According to r2SCAN meta-GGA, VTiHfN3 [P3m1] has a cell parameter a of 3.067 Å and a unit-cell edge length c of 7.335 Å.
At the PBE+D3(BJ) level, a sheet of InGaSe2 [R3m] (2 layers) shows an energy of cleavage of 0.32 J m-2.